First-principles data

Q: What does HISS give for a sheet of In2S3 in Pbam (1 layer) (remark: doubtful)?
A: The electron effective mass is 0.56 m_e.

Task: estimate the DFT (PBEsol) result for the (11-20) facet of Al4 N1 P3 in R3m (3.7 Å film).
Answer: ionization potential 5.95 eV